DFT results

| Formula | Functional | W_sep [J/m^2] | Closest atomic contact across the interface [Å] | Contact potential difference (CPD) [eV] |
|---|---|---|---|---|
| BaNb₄O₆(100)/Cu₃Ge(001) | r2SCAN+rVV10 | 2.21 | 2.62 | -1.31 |
| In(101)/Hf₅Ge₃(101̄0) | r2SCAN+rVV10 | 2.61 | 2.74 | 0.180 |